Crystal & Symmetry & System & Theory & Remark & Result \\
\hline
molybdenum disilicide & I4/mmm & indium diffusing by the vacancy mechanism, substituting for Si, as a complex with a vacant Si site & r2SCAN & - & Bader charge on In at the saddle point 0.26 e; μ(In) at the transition state 0 μB; saddle-point relaxation volume 8.7 Å^3; minimum In-Si distance at the transition state 2.64 angstrom; minimum In-Mo distance at the transition state 2.68 angstrom \\
bare, unpassivated (110) InP & - & surface In atom (bonded to 3 P, and to O of the adsorbate; 0.5 Å below the adsorbate-free surface's top heavy atom) beside intact adsorbed H2O2, surface coverage 0.68 nm⁻² & r2SCAN on r2SCAN+rVV10 geometries & at best metastable, as a reacted form is lower & Bader charge on In in the ground state 1.00 e; In Bader charge (core-hole state, incl. hole charge) 1.16 e \\
single In atom on unsupported pristine trigonal-prismatic (1H) monolayer WSe$_2$ at 2% equibiaxial tensile strain & - & at its adsorption site & r2SCAN+rVV10 & - & Bader charge of In 0.67 e; d$_{min}$(In–Se) 2.97 angstrom \\